DFT results

GGA-PBE run on MoSiC2 in P-4m2 finished: lattice constant a = 3.140 angstrom, length of lattice vector c = 4.812 angstrom